{"formula": "Mg14SiBi", "sg": "Amm2, orthorhombic", "case": "neutral missing Mg atom (V_Mg) (site 6 of 7), 32-atom cell, μ_i = μ_i(pure element)", "xc": "MACE-MPA-0 (machine-learned potential)", "defect formation enthalpy ΔH_f [eV]": 0.25}